compound  space group  case  functional  remark  result
CH3O* → CH3* + O* on Rh(100)  -  -  harmonic transition-state theory on optB88-vdW//rev-vdW-DF2  the same calculation in rev-vdW-DF2 missed its lab check on barriers  log10 k_fwd (s⁻¹) at 200 °C -1.7; log10 k_fwd (s⁻¹) at 300 °C 1.0; log10 k_fwd (s⁻¹) at 400 °C 2.9; log10 of the reverse rate coefficient in s⁻¹ per surface site at 300 °C, for unit coverages of the reacting species -1.2
isolated Mo atom adsorbed at the B-type ledge of Os(0001) (triangular microfacet geometry)  -  -  RPBE  the same calculation in r2SCAN+rVV10 missed its lab check on metal adatoms  adsorption energy at the step foot, relative to the free atom (negative = bound) -5.296 eV
Mo  Im-3m, no. 229  ordered substitutional alloy with Y occupying 1/16 of the Mo sites, neutral Mo15Y cell of symmetry Pm-3m, in tension along [100], other stresses relaxed  RPBE  -  σ_true at 15% tensile strain 21.5 GPa; σ_true at 17.5% tensile strain 20.2 GPa
bare θ-TaN(0001), ending in Ta  -  surface Ta atom (bonded to 3 N and H, and to C and Si of the adsorbate; level with the adsorbate-free surface's top heavy atom; one of 2 alike) beside reacted SiMe3Cl (split into C2H6Si (on Ta), CH3 (on Ta) and Cl (on Ta)), coverage 1.12 per nm²  r2SCAN ΔSCF on r2SCAN+rVV10 geometries  its lab check passed, but had no case like this; the surface is metastable, as it has a lower form; its calibration, in a metal, may not carry over; other products may be lower  BE(Ta 4f7/2) relative to the Fermi edge with single-line experimental calibration 22.73 eV